Sr2TiSnO6 (space group I4/m) by RPA@r2SCAN (remark: doubtful: the cell and its end members may not have kept one structure) -> energy of mixing ΔE_mix (reference states: SrTiO3 and SrSnO3, both in space group I4/mcm) 6.738 meV/atom